| compound | space group | system | functional | remark | result | observed |
|---|---|---|---|---|---|---|
| Zr₃VS₂Se₆ | No. 156 | - | r2SCAN+rVV10 | - | density of states within about 0.4 eV of the Fermi energy 0.266 states/eV per atom; electron spin polarization in an energy window around EF 62.53 %; largest on-site spin moment 1.497 Bohr magnetons | - |
| C₁₀H₁₀Cl₄N₂Pt | No. 12 | - | rVV10 | - | lowest ω_opt(Γ) (< 0 if imaginary) 40.96 cm^-1 | - |
| C₆H₂F₄O₂ | No. 14 | biaxial ε∥ = +3%, (010) plane | PBEsol+D3(BJ) | - | electron effective mass 0.64 m0 | - |
| Sr₂IrNi | No. 160 | - | DFT (r2SCAN) | - | cell length a 4.183 Å; c 24.36 Å; ρ_calc 5.751 g cm⁻³; ⟨dNN⟩ 2.769 Å | - |
| NbWCo₄ | No. 216 | - | DFT (r2SCAN) | - | magnetic moment 1.24 Bohr magnetons per atom | - |
| CeIrGa₃ | No. 107 | - | SevenNet-0 (machine-learned potential) | doubtful: it relaxed to a cell whose proportions differ from the given one's by over 8% | lowest ω_opt(Γ) (< 0 if imaginary) 61.27 cm^-1 | - |
| H₄PbNCl₃ | No. 146 | - | rev-vdW-DF2 | - | volume per atom 19.4 Å³ per atom | - |
| HgInSbSe | No. 160 | lattice fixed to that of CdInSbSe | DFT (PBEsol) | - | computed energy gap 0.00 eV | - |
| MgVBr₆ | No. 148 | biaxial ε∥ = +1.5%, (0001) plane | PBEsol+DMFT | - | highest long-lived on-site d-electron moment in the paramagnetic (PM) phase 1.177 Bohr magnetons; largest instantaneous d-electron local moment 1.869 Bohr magnetons; effective mass enhancement 2.354 | - |
| L12 FePd₃ | - | -1.6% strain applied along the [110] axis | DFT (r2SCAN) | - | magnetic moment 1.11 Bohr magnetons per atom | unstrained FePd3 (Cu3Au type, Pm-3m): saturation moment per atom = 1.1 μB (polycrystal, atomically ordered, extrapolated to 0 K, magnetisation) |
| Sc₂PdSb₃ | No. 115 | biaxial ε∥ = +1.5%, (001) plane | DFT (r2SCAN) | - | density of states within about 0.2 eV of the Fermi energy 0.628 states/eV per atom; half-trace of the in-plane stress tensor (compression negative) 1.915 GPa | - |
| CoNiAgSb4 | C2/m | +1% biaxial strain in the (010) plane | PET-OMat-S (machine-learned potential) | - | energy difference ΔE with respect to the unstrained lattice 1.390 meV per atom; half-trace of the in-plane stress tensor (compression negative) 1.031 GPa | - |
| BiHf₅N₄ | No. 12 | - | DFT (r2SCAN) | - | volume per atom 15.9 Å³ per atom | - |
| TiSi₃O₈ | No. 10 | biaxial ε∥ = +0.5%, (001) plane | revTPSS | - | electron effective mass 1.09 m0 | - |
| Zn2SiO4 | I-42d | -2% uniaxial strain along [001] | TPSS | - | computed smallest valence-to-conduction band gap at the same k-point 3.024 eV | unstrained Zn2SiO4 (willemite, R-3): band gap = 5.4 eV |
| SrPb₅Se₆ | No. 12 | - | hybrid DFT (HSE06) | - | ρ_calc 7.451 g cm⁻³; ⟨dNN⟩ 3.090 Å; cell length a 7.580 Å; lattice parameter b 13.14 Å; c 7.583 Å; β (conventional cell) 109.5 ° | - |
| Cd₂Al₂Se₃Te₂ | No. 164 | - | HSE06+D3 | - | volume per atom 27.3 Å³ per atom | - |
| Bi₂AlS₄I | No. 12 | biaxial ε∥ = -2%, (001) plane | DFT (r2SCAN) | - | computed energy gap 1.55 eV | - |
| TiRuO₃ | No. 161 | - | DFT (PBEsol) | - | volume per atom 10.0 Å³ per atom | - |
| RbVN₂ | No. 227 | lattice fixed to that of CsVN₂ | DFT (r2SCAN) | - | Poisson's ratio νH in the Hill approximation 0.325; polycrystalline P-wave velocity 6.443 km/s; transverse sound velocity vt of the polycrystalline aggregate 3.282 km/s; θD from elastic constants 417.4 K | - |
| Cu₂CdGeS₂Te₂ | No. 42 | -0.75% strain applied along the [001] axis | DFT (r2SCAN) | - | volume per atom 23.9 Å³ per atom | - |
| C13H11Br2N2Sb | Cm | - | DSH | - | computed smallest valence-to-conduction band gap at the same k-point 4.466 eV | - |
| YCr2AlO6 | R3 | - | HSEsol | - | volume per atom 10.1 Å³ per atom | - |
| Cs₂O | No. 166 | lattice fixed to that of Rb₂O | SevenNet-0 (machine-learned potential) | - | K0 15 GPa | - |
| In₅As₃S₃ | No. 25 | biaxial ε∥ = +3.6%, (010) plane | TASK | - | computed smallest valence-to-conduction band gap at the same k-point 1.212 eV | - |
| CaMnRuGe₂ | No. 119 | UUD spin structure | DFT (PBEsol) | - | ⟨dNN⟩ 2.571 Å | - |
| NaSnAs | No. 186 | - | PET-MAD-S 1.6 (machine-learned potential) | - | K0 33 GPa | - |
| Fe2Rh8Zn2SnPb3 | I4/mmm | +1.6% uniaxial strain along [001], other dimensions held | DFT (PBEsol) | - | ⟨dNN⟩ 2.721 Å; minimum first-shell distance around Pb 2.745 Å; longest Pb bond length in the first coordination shell 2.971 Å | - |
| ordered LaNiSn₀.₅Si₀.₅As | No. 99 | biaxial ε∥ = -1%, (001) plane | HISS+SOC | - | computed energy gap 0.00 eV | - |
| As₄SO₇ | No. 2 | P = 3 GPa | r2SCAN+D3(BJ) | - | cell length a 6.510 Å; lattice parameter b 7.043 Å; c 7.765 Å; ρ_calc 4.307 g cm⁻³; ⟨dNN⟩ 1.750 Å; minimum first-shell distance around S 2.019 Å | - |
| Ca2PbCl6 | P-31m | - | r2SCAN+D3(BJ) | - | E_form -2.29 eV/atom | - |
| Cs | Im-3m | - | DFT (r2SCAN) | - | K0 2 GPa | bulk modulus = 2 GPa (298 K, isothermal) |